Computed values

We ran r²SCAN+rVV10 on the reaction Ge-Ge + H2O → Ge-OH + H-Ge of one molecule with one Ge-Ge bond in GeSe in non-crystalline form (arithmetic mean across 3 typical bonds) (remark: barely checked against measurements; a learned potential made the glass; probably about 0.2 eV too low, to judge by coupled cluster on molecules; many such bonds gave no path; at some sites the attacked bond doesn't fully break; at some sites it includes a lasting rearrangement of the glass) and found that its energy of the activated complex relative to the free gas and the bare glass is 1.69 eV.
We ran r²SCAN+rVV10 on the reaction Sr-O + H2 → Sr-H + H-O of one molecule with one Sr-O bond in amorphous SrTiO3 (at one 2.47 Å bond picked for a low product, with the attacked Sr bonded to 8 O, and the leaving O to 1 Ti and 2 Sr at angles of 102° and 117° to the bond) (remark: barely checked against measurements; a learned potential made the glass; other bonds change too; probably about 0.2 eV too low, to judge by coupled cluster on molecules; the search is unsure in glasses with a metal; reducing the cations instead may be far more favourable; the attacked bond doesn't fully break; a higher saddle may lie on the way) and found that its energy of the activated complex relative to the free gas and the bare glass is 0.79 eV and its barrier to reaction from the molecule's energetically most favourable state beside the bond is 0.49 eV.